Computed values

compound; symmetry; method; remark; result
Ga₂AlAs₂Sb; P3m1, no. 156; PBEsol; -; "stiffness matrix element C44 32.13 GPa; Hill-averaged Poisson ratio 0.260; theoretical Vickers hardness (Hv, empirical model) 5.360 GPa; vL (polycrystal) 4.757 km/s; polycrystalline transverse sound velocity 2.710 km/s; θD from elastic constants 306.4 K"
CoTiAl2; R3m; EAM (force field); doubtful: it relaxed to a cell whose proportions differ from the given one's by over 8%; "stiffness matrix element C44 32.41 GPa; Hill-averaged Poisson ratio 0.316; vL (polycrystal) 5.742 km/s; polycrystalline transverse sound velocity 2.979 km/s; θD from elastic constants 397.9 K"
TiMoN2; P-3m1; MACE-MPA-0 (machine-learned potential); -; "stiffness matrix element C44 136.7 GPa; Hill-averaged Poisson ratio 0.302; vL (polycrystal) 8.977 km/s; polycrystalline transverse sound velocity 4.784 km/s; θD from elastic constants 740.8 K"
Pb₂SnS₃; P3̄m1, no. 164; SevenNet-0 (machine-learned potential); -; "stiffness matrix element C44 33.74 GPa; Hill-averaged Poisson ratio 0.314; vL (polycrystal) 3.455 km/s; polycrystalline transverse sound velocity 1.800 km/s; θD from elastic constants 201.4 K"